compound & symmetry & case & observed & functional & remark & result \\
\hline
tetragonal La6Sn3O2 & I4/mmm & - & - & PBEsol & - & volume 28.1 Å³ per atom \\
cubic K3SbO4 & P-43n & - & - & vdW-DF-cx & - & calculated lowest direct band-gap energy E_dir 2.898 eV \\
trigonal InAsSSe2 & P3m1 & - & - & HSE12s & - & calculated electronic band gap 0.93 eV \\
Al3As2Se & P-3m1 & - & - & PBEsol & - & ΔH_f -0.38 eV atom⁻¹ \\
tetragonal WPd & P4/nmm & - & - & RPA@r2SCAN & - & ΔH_f 0.13 eV atom⁻¹ \\
cubic Mn2CoAl & F-43m & under biaxial strain of +0.75% in the (110) plane & - & HSE06 & - & calculated electronic band gap 0.00 eV \\
trigonal In2Al4As5Sb & P3m1 & - & - & PET-OMAD-S (machine-learned potential) & - & volume 25.6 Å³ per atom \\
rhombohedral InGa4Al2As7 & R3m & lattice parameters set to InGa4Al2P7 values & - & r2SCAN & - & nearest-neighbor distance averaged over all atoms 2.375 Å; avg. NN distance at the As site (4 neighbors) 2.393 Å \\
As2S3 & Pnma & on the lattice of As2Se3 & unstrained As2S3 (phase not stated): smallest direct gap = 2.9 eV (single crystal, optical absorption and reflectivity) & HSE06+D3(BJ) & - & calculated lowest direct band-gap energy E_dir 1.676 eV \\
orthorhombic KAgF2 & Pmma & - & - & HSE06 & - & calculated electronic band gap 3.00 eV \\
orthorhombic Sr3As2 (strontium arsenide) & Immm & - & - & r2SCAN & without LO-TO splitting & ω_max(Γ) 158 cm^-1 \\
PbGeSeO6 & P312 & - & - & r2SCAN & - & calculated lowest direct band-gap energy E_dir 2.606 eV \\